DFT results

r2SCAN+D3(BJ) gives neutral antisite tellurium on the selenium sublattice (site 6 of 7) in Pt3 Se7 Te1 Zr1 (space group P3m1, trigonal) (36-atom cell) a near-Fermi-level density of states (DOS, window half-width ≈ 0.4 eV) of 0.226 states/eV per atom.

DFT-HSE06 gives the (110) surface of MgAgP (space group F-43m) (6.4 Å film) a mean nearest-neighbour distance of 2.588 angstrom, a slab thickness d between the centres of the outermost atoms of 4.534 angstrom and a minimum atomic pair distance r_min of 2.551 angstrom.

DFT-PBEsol gives Mg3CoAu2 (space group P4/mmm) (remark: doubtful: the average over energy may be far from the value at the Fermi level itself, and can even change the other way) a near-Fermi-level density of states (DOS, window half-width ≈ 0.4 eV) of 0.674 states/eV per atom.

DFT-PBEsol predicts that As3 P1 S2 Sc6 (space group P-1, triclinic) has a near-Fermi-level density of states (DOS, window half-width ≈ 0.4 eV) of 0.298 states/eV per atom.

TM gives Pb substituting for Ga (site 1 of 8) in Ga8TeSe5S2 (space group Pm) (1 in 32) a computed largest Eg near the Fermi energy of 0.592 eV and a computed E_gap (HOMO-LUMO) of 0.000 eV.

DFT-PBEsol gives the Pd2 Sc3 Zn1 (110) surface (space group P4/mmm, tetragonal) (4.7 Å film) a work function of 3.55 eV.

PET-MAD-S 1.6 (machine-learned potential) predicts that Si4 Y3 (space group Cmcm, orthorhombic) has a shear modulus (VRH average) of 51.37 GPa, a VRH Young's modulus of 123.9 GPa and a Poisson's ratio from the Hill-averaged bulk and shear moduli of 0.206.

DFT-r2SCAN predicts that a substitutional germanium impurity at the silicon site in C2 Si1 Zr3 (space group P63/mmc, hexagonal) (1 in 8) has a near-Fermi-level density of states (DOS, window half-width ≈ 0.4 eV) of 0.279 states/eV per atom.

r2SCAN+rVV10 predicts that the Cr1 N5 Ti2 Zr2 (110) surface (space group I4/mmm, tetragonal) (4.4 Å film) has a spin polarization around the Fermi energy of -3.42 % and a highest spin moment of any atom of 3.001 μ_B.

DFT-PBEsol gives InTeS2 (space group R-3m) an average volume per atom of 24.9 Å3/atom.

DFT-r2SCAN gives Ag substituting for Ti in ramsdellite TiO2 (space group Pnma) (1 in 8) a total spin moment ms of the cell of 1 μ_B and a highest spin moment of any atom of 0.318 μ_B.

DFT-r2SCAN gives neutral antisite magnesium on the copper sublattice in Cu2 Mg1 Zn10 (space group P-1, triclinic) (26-atom cell) a near-Fermi-level density of states (DOS, window half-width ≈ 0.4 eV) of 0.298 states/eV per atom.

DFT-HSE06 gives the C1 Hf1 Ti2 (100) surface (space group Cmmm, orthorhombic) (9.2 Å film) a near-Fermi-level density of states (DOS, window half-width ≈ 0.2 eV) of 0.633 states/eV per atom.

DFT-HSE06 gives the (110) surface of K2NaRhF6 (space group Fm-3m) (11.8 Å film) a CBM depth below vacuum of 2.56 eV.

DFT (LDA) gives a slab model of the (001) surface of Pd2 Te1 (about 12 Å thick, with Ni for the outermost Pd) a work function of 4.65 eV.

r2SCAN+rVV10 predicts that Ge1 In1 Pd5 (space group P4/mmm, tetragonal) has a near-Fermi-level density of states (DOS, window half-width ≈ 0.4 eV) of 0.353 states/eV per atom.

DFT-r2SCAN predicts that Ba5 Cd4 Pd4 Sr1 (space group C2/m, monoclinic) has a ΔE_mix vs. Immm Ba3Pd2Cd2 and Immm Sr3Pd2Cd2 of 3.501 meV atom⁻¹.

DFT-HSE06 gives the Al3 Pt1 (100) surface (space group Pnma, orthorhombic) (10.2 Å film) (remark: doubtful: it includes the strain energy of another functional's geometry) a γ_surf of 1.65 J/m^2.

DFT-r2SCAN predicts that the Ge5 Te6 (110) surface (space group C2/m, monoclinic) (11.6 Å film) has a γ_surf of 0.11 J/m^2.

DFT-PBEsol gives a substitutional oxygen impurity at the sulfur site (5-fold site) in S4 Sc3 (space group P-1, triclinic) (1 in 16) an energy of substitution of -1.28 eV.

HISS gives the chalcopyrite CdSiSb2 (110) surface (4.5 Å film) a CBM depth below vacuum of 4.32 eV.

HISS predicts that WMo3S6Te2 (space group P3m1) has a computed largest Eg near the Fermi energy of 0.953 eV and a computed E_gap (HOMO-LUMO) of 0.953 eV.

DFT-PBEsol gives the (110) surface of MgZnS2 (space group I-42d) (9.8 Å film) a CBM depth below vacuum of 3.39 eV.

SevenNet-0 (machine-learned potential) predicts that the neutral zinc vacancy (site 1 of 4) in Hg1 Mg3 Te8 Zn4 (space group P3m1, trigonal) (48-atom cell, from the pure elements) has an energy of formation of 1.75 eV.

DFT-HSE06 predicts that the Au1 Pd2 Sn4 (0001) surface (space group R-3m, rhombohedral) (9.2 Å film) (remark: doubtful: it includes the strain energy of another functional's geometry) has a γ_surf of 0.90 J/m^2.

HSE12s gives the (11-20) surface of HfTaGaC (space group P-3m1) (7.9 Å film) a computed band gap of 0.00 eV.

DFT (LDA) gives an atomically thin sheet of Ge1 Ni3 Te2 (space group P63/mmc, hexagonal) (1 layer) a ΔHf of -0.18 eV atom⁻¹.

vdW-DF2 predicts that neutral antisite tantalum on the germanium sublattice (site 1 of 2) in Ge2 O8 Ta1 Y1 (space group I-4, tetragonal) (24-atom cell) has a total spin moment ms of the cell of 1.001 μ_B and a highest spin moment of any atom of 0.317 μ_B.

DFT-PBEsol gives a substitutional sulfur impurity at the boron site in B2 Fe3 Zr1 (space group P6/mmm, hexagonal) (1 in 12) a near-Fermi-level density of states (DOS, window half-width ≈ 0.4 eV) of 0.851 states/eV per atom, a spin polarization around the Fermi energy of -35.82 %, a total spin moment ms of the cell of 12.8 μ_B and a highest spin moment of any atom of 0.851 μ_B.

PET-OMat-S (machine-learned potential) gives Mo1 Rh2 Ti3 (space group P-3m1, trigonal) (remark: without LO-TO splitting) a maximum zone-center phonon frequency (no LO-TO splitting) of 260 cm-1.

DFT-r2SCAN gives a substitutional tin impurity at the arsenic site in a sheet of As1 Co2 Te2 (1 in 7) a near-Fermi-level density of states (DOS, window half-width ≈ 0.4 eV) of 0.484 states/eV per atom.

DFT-r2SCAN gives Sn2Se3 (space group Pnma) a computed band gap of 0.53 eV.